Ba2MgCl6 (space group Fm-3m) (temperature: 600, doping: 21) was studied in a relaxation time of 10 fs in r2SCAN with spin-orbit coupling, where its peak power factor with electrons at 600 K for 10 fs equals 16.2 μW/(cm K²) and its peak power factor with holes at 600 K for 10 fs equals 65.9 μW/(cm K²).